Simulation summary

We ran Hartree-Fock on Ca4 N4 Ru1 (P-1, triclinic) and found that its mean atomic volume is 16 Å^3/atom.

When Al3 Cu2 Pd1 (P4/mmm, tetragonal) is calculated with SevenNet-l3i5 (machine-learned potential), the mean atomic volume is 14 Å^3/atom.

We ran r2SCAN+rVV10 on BaCu2GeSe4 (I222) (-1.5% biaxial strain in the (001) plane) and found that its mean atomic volume is 25 Å^3/atom.

When Pb1 Se1 Sn1 Te1 (P21/m, monoclinic) is calculated with SOGGA11, the mean atomic volume is 29 Å^3/atom.